Computed values

[r²SCAN] Al4HfLaNi2 (Amm2, #38): principal EFG component V_zz at the La site = 5.41 ×10²¹ V/m², asymmetry parameter η of the La EFG tensor = 0.38, La quadrupolar coupling constant C_Q (absolute value) = 26.9 MHz, position of the highest-frequency peak in the lanthanum NQR spectrum = 5.69 MHz, principal EFG component V_zz at the Hf site = -21.8 ×10²¹ V/m², asymmetry parameter η of the Hf EFG tensor = 0.37
[r²SCAN] AgAu6Mn (Amm2, #38): principal EFG component V_zz at the Mn site = 1.48 ×10²¹ V/m², asymmetry parameter η of the Mn EFG tensor = 0.64, Mn quadrupolar coupling constant C_Q (absolute value) = 11.8 MHz, position of the highest-frequency peak in the manganese NQR spectrum = 3.32 MHz, principal EFG component V_zz at the Ag site = 4.51 ×10²¹ V/m², asymmetry parameter η of the Ag EFG tensor = 0.03
[r²SCAN] B6Nb4V (Cmmm, #65): principal EFG component V_zz at the V site = -3.88 ×10²¹ V/m², asymmetry parameter η of the V EFG tensor = 0.38, V quadrupolar coupling constant C_Q (absolute value) = 4.88 MHz, position of the highest-frequency peak in the vanadium NQR spectrum = 1.03 MHz
[r²SCAN] Ba5Ca4Sr2 (C2/m, #12): principal EFG component V_zz at the Sr site = -1.26 ×10²¹ V/m², asymmetry parameter η of the Sr EFG tensor = 0.47, Sr quadrupolar coupling constant C_Q (absolute value) = 9.31 MHz, position of the highest-frequency peak in the strontium NQR spectrum = 1.52 MHz
[r²SCAN] AgBi3Li2Se6 (C2/m, #12): principal EFG component V_zz at the Li site = 0.013 ×10²¹ V/m², asymmetry parameter η of the Li EFG tensor = 0.31, Li quadrupolar coupling constant C_Q (absolute value) = 0.012 MHz, position of the highest-frequency peak in the lithium NQR spectrum = 0.006 MHz, principal EFG component V_zz at the Ag site = 2.21 ×10²¹ V/m², asymmetry parameter η of the Ag EFG tensor = 0.23
[r2SCAN+rVV10] H2Mg4O6Zn (P-3m1, #164): principal EFG component V_zz at the Zn site = -0.16 ×10²¹ V/m², asymmetry parameter η of the Zn EFG tensor = 0.00, Zn quadrupolar coupling constant C_Q (absolute value) = 0.471 MHz, position of the highest-frequency peak in the zinc NQR spectrum = 0.141 MHz, principal EFG component V_zz at the H site = 4.62 ×10²¹ V/m², asymmetry parameter η of the H EFG tensor = 0.00
[r2SCAN+rVV10] Br4CeH2Y (P-6m2, #187): principal EFG component V_zz at the Y site = 4.69 ×10²¹ V/m², asymmetry parameter η of the Y EFG tensor = 0.03
[r2SCAN+rVV10] Ho(C2O4)F·4H2O (C2/c, #15): principal EFG component V_zz at the C site = 3.78 ×10²¹ V/m², asymmetry parameter η of the C EFG tensor = 0.28, principal EFG component V_zz at the F site = 4.93 ×10²¹ V/m², asymmetry parameter η of the F EFG tensor = 0.61
[r²SCAN] AgO6RuTe (P-31c, #163): principal EFG component V_zz at the Te site = 5.12 ×10²¹ V/m², asymmetry parameter η of the Te EFG tensor = 0.05, principal EFG component V_zz at the O site = -9.18 ×10²¹ V/m², asymmetry parameter η of the O EFG tensor = 0.82, O quadrupolar coupling constant C_Q (absolute value) = 5.68 MHz, position of the highest-frequency peak in the oxygen NQR spectrum = 1.55 MHz
[r²SCAN] CuGeHf (P6_3/mmc, #194): principal EFG component V_zz at the Hf site = -16.3 ×10²¹ V/m², asymmetry parameter η of the Hf EFG tensor = 0.00, Hf quadrupolar coupling constant C_Q (absolute value) = 1330 MHz, position of the highest-frequency peak in the hafnium NQR spectrum = 285 MHz, principal EFG component V_zz at the Cu site = 0.58 ×10²¹ V/m², asymmetry parameter η of the Cu EFG tensor = 0.00
[r²SCAN] La2RuZn (Amm2, #38): principal EFG component V_zz at the Ru site = -12.3 ×10²¹ V/m², asymmetry parameter η of the Ru EFG tensor = 0.49, Ru quadrupolar coupling constant C_Q (absolute value) = 137 MHz, position of the highest-frequency peak in the ruthenium NQR spectrum = 39.4 MHz, principal EFG component V_zz at the Zn site = 5.79 ×10²¹ V/m², asymmetry parameter η of the Zn EFG tensor = 0.82
[r²SCAN] AuZn7 (Fm-3m): principal EFG component V_zz at the Au site = 0.00 ×10²¹ V/m²
[r2SCAN+rVV10] H3Na (C2/m, #12): principal EFG component V_zz at the Na site = 2.54 ×10²¹ V/m², asymmetry parameter η of the Na EFG tensor = 0.03, Na quadrupolar coupling constant C_Q (absolute value) = 6.38 MHz, position of the highest-frequency peak in the sodium NQR spectrum = 3.19 MHz
[r2SCAN+rVV10] CeK2Sc2Se6 (C2/m, #12): principal EFG component V_zz at the Sc site = 0.123 ×10²¹ V/m², asymmetry parameter η of the Sc EFG tensor = 0.74, Sc quadrupolar coupling constant C_Q (absolute value) = 0.655 MHz, position of the highest-frequency peak in the scandium NQR spectrum = 0.132 MHz
[r²SCAN] Al2Se4Zn (I-42m, #121): principal EFG component V_zz at the Zn site = -1.19 ×10²¹ V/m², asymmetry parameter η of the Zn EFG tensor = 0.00, Zn quadrupolar coupling constant C_Q (absolute value) = 3.51 MHz, position of the highest-frequency peak in the zinc NQR spectrum = 1.05 MHz, principal EFG component V_zz at the Al site = 0.21 ×10²¹ V/m², asymmetry parameter η of the Al EFG tensor = 0.00
[r²SCAN] MgScGaO4 (Imma): principal EFG component V_zz at the Mg site = 0.57 ×10²¹ V/m², asymmetry parameter η of the Mg EFG tensor = 0.36, Mg quadrupolar coupling constant C_Q (absolute value) = 2.74 MHz, position of the highest-frequency peak in the magnesium NQR spectrum = 0.801 MHz, principal EFG component V_zz at the Sc site = -1.20 ×10²¹ V/m², asymmetry parameter η of the Sc EFG tensor = 0.87